When Sr₂MgP₂ (#72) is calculated with r2SCAN+rVV10, the modulus of the magnesium nuclear quadrupole coupling e²Qq/h is 2.82 MHz, the max. NQR freq. (Mg) is 0.835 MHz, the principal EFG component Vzz at the P site is 1.37 ×10²¹ V/m² and the (Vxx − Vyy)/Vzz at the P site is 0.93.